Task: estimate the vdW-DF-C09 result for a neutral Pd vacancy in LiPd (P-6m2) (36-atom cell, Li-rich) (remark: doubtful: it includes the strain energy of another functional's geometry).
Answer: energy of formation 1.19 eV

Q: What does PBE give for a Ge(Sn) (q = 0) center (next to 2 Ge and 2 Si) in ordered Sn₀.₁₈₇₅Si₀.₁₈₇₅Ge₀.₆₂₅ (Imm2) (32-atom supercell, referenced to the pure elements)?
A: The energy of formation is -0.04 eV.

Task: estimate the PBEsol result for a V(Pd) (q = 0) center in PdK₂Cl₄ (P4/mmm) (28-atom supercell, referenced to the pure elements).
Answer: energy of formation 3.58 eV

Task: estimate the PBE result for a V(Ga) (q = 0) center in PbGaTa₆ (Pm-3) (32-atom supercell, referenced to the pure elements).
Answer: energy of formation 4.01 eV

Task: estimate the r²SCAN result for a V(Ta) (q = 0) center (site 2 of 2) in ordered Ta₀.₆Nb₀.₄C (R-3m) (40-atom supercell, referenced to the pure elements).
Answer: energy of formation 4.52 eV

Task: estimate the SevenNet-0 (machine-learned potential) result for a neutral Zn vacancy in Mg2CdZnO4 (R-3m) (32-atom cell, from the pure elements).
Answer: energy of formation 4.38 eV

Q: What does SevenNet-l3i5 (machine-learned potential) give for a neutral Al vacancy in θ-Al2Cu (I4/mcm) (24-atom cell, Cu-rich)?
A: The energy of formation is 0.59 eV.

Task: estimate the PBEsol result for a neutral C vacancy in Ge2SiC (Pmn21) (32-atom cell, from the pure elements).
Answer: energy of formation 1.41 eV

Q: What does PBEsol give for a neutral C interstitial in NiSi2 (Fm-3m) (24-atom cell, Ni-rich)?
A: The energy of formation is 3.77 eV.

Task: estimate the r²SCAN result for a neutral Co-on-Li antisite in layered LiCoO2 (R-3m) (under +2% of biaxial strain in the (0001) plane, 28-atom cell, from the pure elements) (remark: doubtful: it includes the strain energy of another functional's geometry).
Answer: energy of formation 8.95 eV

Task: estimate the PBE result for a Hᵢ (q = 0) center in CsCl-type HgLi (Pm-3m) (32-atom supercell, Li-rich conditions).
Answer: energy of formation 0.60 eV

Task: estimate the PET-OMat-S (machine-learned potential) result for a V(Na) (q = 0) center in NaHF₂ (I4/mcm) (32-atom supercell, referenced to the pure elements).
Answer: energy of formation 5.16 eV

Q: What does r²SCAN give for a V(Te) (q = 0) center (site 2 of 2) in TeSe (C2) (36-atom supercell, Se-rich conditions) (remark: doubtful: it includes the strain energy of another functional's geometry)?
A: The energy of formation is 0.75 eV.

Q: What does PBE give for a Hᵢ (q = 0) center in C11b WSi₂ (27-atom supercell, W-rich conditions)?
A: The energy of formation is 1.60 eV.

Q: What does SevenNet-0 (machine-learned potential) give for a C(N) (q = 0) center (site 2 of 2) in Ti₄CN₃ (R-3m) (32-atom supercell, referenced to the pure elements)?
A: The energy of formation is 1.39 eV.

Task: estimate the PBEsol result for a V(Br) (q = 0) center in ordered CsCl₀.₅Br₀.₅ (P4/mmm) (32-atom supercell, referenced to the pure elements).
Answer: energy of formation 4.18 eV